Relaxed structures from a DFT study of an ordered alloy with Ge on 1 of 8 Ga sites in GaAs (F-43m); neutral Ga7GeAs8 cell of symmetry F-43m, in shear on (111) along [11-2]

They can include metastable forms, forms that only their symmetry keeps from distorting, and reference structures, such as a clean host or a free molecule. Many lattices were held, and may come from another functional.

The crystal with its guest (Ga7GeAs8), relaxed in RPBE with its shear strain held at 24.5% and its other strains free:
{"group": "Cm", "cell": {"a": 13.623, "b": 8.363, "c": 9.21, "beta": 132.08}, "sites": [["As", "2a", 0.3753, 0.5, 0.1313], ["As", "2a", 0.3755, 0.5, 0.6196], ["As", "2a", 0.3844, 0, 0.6346], ["As", "2a", 0.3847, 0, 0.1347], ["As", "4b", 0.1302, 0.2479, 0.6305], ["As", "4b", 0.1312, 0.2456, 0.1314], ["Ga", "2a", 0.4928, 0.5, 0.4924], ["Ga", "2a", 0.498, 0, 0.9976], ["Ga", "2a", 0.4998, 0, 0.4997], ["Ga", "4b", 0.2457, 0.2446, 0.9932], ["Ga", "4b", 0.2457, 0.2449, 0.498], ["Ge", "2a", 0.4838, 0.5, 0.9838]]}

The crystal with its guest (Ga7GeAs8), relaxed in RPBE with its shear strain held at 28% and its other strains free:
{"group": "Cm", "cell": {"a": 13.56, "b": 8.388, "c": 9.338, "beta": 133.24}, "sites": [["As", "2a", 0.3754, 0.5, 0.1302], ["As", "2a", 0.3755, 0.5, 0.6209], ["As", "2a", 0.3859, 0, 0.6362], ["As", "2a", 0.3863, 0, 0.136], ["As", "4b", 0.1307, 0.2478, 0.6309], ["As", "4b", 0.1331, 0.2456, 0.1331], ["Ga", "2a", 0.4914, 0.5, 0.4913], ["Ga", "2a", 0.4974, 0, 0.9971], ["Ga", "2a", 0.4986, 0, 0.4985], ["Ga", "4b", 0.2445, 0.2443, 0.4974], ["Ga", "4b", 0.2446, 0.2441, 0.9915], ["Ge", "2a", 0.4837, 0.5, 0.9838]]}

The crystal with its guest (Ga7GeAs8), relaxed in RPBE with its shear strain held at 31.5% and its other strains free:
{"group": "Cm", "cell": {"a": 13.502, "b": 8.413, "c": 9.464, "beta": 134.41}, "sites": [["As", "2a", 0.3758, 0.5, 0.6226], ["As", "2a", 0.3759, 0.5, 0.1292], ["As", "2a", 0.3874, 0, 0.6382], ["As", "2a", 0.3875, 0, 0.1368], ["As", "4b", 0.1309, 0.2478, 0.631], ["As", "4b", 0.1354, 0.2459, 0.1354], ["Ga", "2a", 0.4897, 0.5, 0.4897], ["Ga", "2a", 0.4967, 0, 0.9967], ["Ga", "2a", 0.4968, 0, 0.4968], ["Ga", "4b", 0.2432, 0.2441, 0.4969], ["Ga", "4b", 0.2434, 0.2441, 0.9896], ["Ge", "2a", 0.4843, 0.5, 0.9844]]}

The crystal with its guest (Ga7GeAs8), relaxed in RPBE with its shear strain held at 35% and its other strains free:
{"group": "Cm", "cell": {"a": 13.424, "b": 8.442, "c": 9.412, "beta": 134.41}, "sites": [["As", "2a", 0.2481, 0.5, 0.8712], ["As", "2a", 0.2487, 0.5, 0.3604], ["As", "2a", 0.2513, 0, 0.8629], ["As", "2a", 0.2519, 0, 0.3749], ["As", "4b", 0.5, 0.248, 0.3689], ["As", "4b", 0.5, 0.2539, 0.862], ["Ga", "2a", 0, 0.5, 0.512], ["Ga", "2a", 0.0001, 0, 0.5055], ["Ga", "2a", 0.0001, 0.5, 0.004], ["Ga", "4b", 0.2457, 0.2557, 0.5038], ["Ga", "4b", 0.2543, 0.2442, 0.0123], ["Ge", "2a", 0.5, 0.5, 0.0153]]}

The crystal with its guest (Ga7GeAs8), relaxed in RPBE with its shear strain held at 42% and its other strains free:
{"group": "Cm", "cell": {"a": 13.219, "b": 8.486, "c": 8.943, "beta": 131.94}, "sites": [["As", "2a", 0.2474, 0.5, 0.3557], ["As", "2a", 0.2485, 0.5, 0.8695], ["As", "2a", 0.2509, 0, 0.3703], ["As", "2a", 0.252, 0, 0.8608], ["As", "4b", 0.4996, 0.2549, 0.858], ["As", "4b", 0.4999, 0.2485, 0.3658], ["Ga", "2a", 0.0001, 0.5, 0.0052], ["Ga", "2a", 0.0004, 0, 0.5096], ["Ga", "2a", 0.0008, 0.5, 0.5153], ["Ga", "4b", 0.2468, 0.2553, 0.5076], ["Ga", "4b", 0.2539, 0.2444, 0.0157], ["Ge", "2a", 0.4996, 0.5, 0.0194]]}

The crystal with its guest (Ga7GeAs8), relaxed in RPBE with its shear strain held at 45.5% and its other strains free:
{"group": "Cm", "cell": {"a": 13.134, "b": 8.497, "c": 8.72, "beta": 130.69}, "sites": [["As", "2a", 0.2469, 0.5, 0.3529], ["As", "2a", 0.2482, 0.5, 0.8689], ["As", "2a", 0.251, 0, 0.368], ["As", "2a", 0.2521, 0, 0.859], ["As", "4b", 0.4992, 0.2555, 0.8561], ["As", "4b", 0.5, 0.2489, 0.3631], ["Ga", "2a", 0.0001, 0.5, 0.0069], ["Ga", "2a", 0.0006, 0, 0.5118], ["Ga", "2a", 0.0016, 0.5, 0.5168], ["Ga", "4b", 0.2475, 0.255, 0.5098], ["Ga", "4b", 0.2535, 0.2441, 0.0178], ["Ge", "2a", 0.4991, 0.5, 0.0221]]}

The crystal with its guest (Ga7GeAs8), relaxed in RPBE with its shear strain held at 49% and its other strains free:
{"group": "Cm", "cell": {"a": 13.068, "b": 8.465, "c": 8.511, "beta": 129.42}, "sites": [["As", "2a", 0.246, 0.5, 0.8647], ["As", "2a", 0.2462, 0.5, 0.3498], ["As", "2a", 0.2525, 0, 0.8578], ["As", "2a", 0.2527, 0, 0.3633], ["As", "4b", 0.0004, 0.2491, 0.3594], ["As", "4b", 0.4983, 0.2568, 0.8537], ["Ga", "2a", 0.0002, 0.5, 0.0103], ["Ga", "2a", 0.0012, 0, 0.5177], ["Ga", "2a", 0.003, 0.5, 0.5165], ["Ga", "4b", 0.249, 0.2535, 0.5128], ["Ga", "4b", 0.2525, 0.2444, 0.0204], ["Ge", "2a", 0.498, 0.5, 0.0274]]}

The crystal with its guest (Ga7GeAs8), relaxed in RPBE with its shear strain held at 38.5% and its other strains free:
{"group": "Cm", "cell": {"a": 13.325, "b": 8.459, "c": 9.18, "beta": 133.2}, "sites": [["As", "2a", 0.2481, 0.5, 0.3581], ["As", "2a", 0.2485, 0.5, 0.8702], ["As", "2a", 0.2511, 0, 0.3721], ["As", "2a", 0.2517, 0, 0.8624], ["As", "4b", 0.4998, 0.254, 0.8602], ["As", "4b", 0.5, 0.2485, 0.3674], ["Ga", "2a", 0.0002, 0.5, 0.5128], ["Ga", "2a", 0.0005, 0, 0.5081], ["Ga", "2a", 0.4999, 0, 0.005], ["Ga", "4b", 0.2463, 0.2555, 0.5056], ["Ga", "4b", 0.2541, 0.2446, 0.014], ["Ge", "2a", 0.4997, 0.5, 0.0167]]}
